DFT results

Calculations on Br_i diffusion in hexagonal WC (P-6m2) (at rest Br takes a site of C and pushes that atom out) with RPBE on rescaled r2SCAN geometries (remark: not checked against measurements; the small cell strains the interstitial, raising its energy; the small cell strains the saddle, raising its energy; a lower path may have been missed) yield a diffusion barrier in the (001) plane without zero-point correction of 5.94 eV and an energy barrier to diffusion parallel to the (001) plane with zero-point vibrational energy from r2SCAN of 5.92 eV. Calculations on Cl_i diffusion in trigonal W2C (P-31m) with PBEsol on rescaled r2SCAN geometries (remark: not checked against measurements; reaching this path from the most stable site may cost more; by separate channels that join only at a higher energy) yield a diffusion barrier in the (001) plane without zero-point correction of 0.89 eV and an energy barrier to diffusion parallel to the (001) plane with zero-point vibrational energy from r2SCAN of 0.88 eV.